SevenNet-l3i5 (machine-learned potential) gives GaAlNAs (space group P3m1) a cell volume per atom of 16.6 Å^3/atom.
SevenNet-l3i5 (machine-learned potential) predicts that Ni2STe (space group P-6m2) has a cell volume per atom of 16.0 Å^3/atom.
SCAN predicts that SiGeO4 (space group Cmmm) has a cell volume per atom of 8.6 Å^3/atom.
LDA gives PbHgSe2 (space group R-3m) (at 1 GPa) a cell volume per atom of 24.1 Å^3/atom.